Simulation summary

[OFR2] LaCu2GaGe [I4mm], on the lattice of LaRh2GaGe: density of states within about 0.2 eV of the Fermi level = 0.379 states/eV per atom
[PBEsol] ZnNbF6 [P312]: bulk modulus = 48 GPa
[HSE06] Lu2InSe [#166], in the unit cell of Sc2InSe: calculated band gap = 0.0 eV
[HSE06] TiMo5IrAg [Pmm2]: density of states within about 0.2 eV of the Fermi level = 0.783 states/eV per atom
[r2SCAN] K2H2S [#139]: electron effective mass = 0.59 electron masses
[HSE06] Mo5Si [#65]: volume = 15 Å³ per atom
[HSE06] ordered Sn0.8Ge0.2Te [#79]: volume = 31 Å³ per atom
[HSE06] TaV4 [I4/m]: volume = 14 Å³ per atom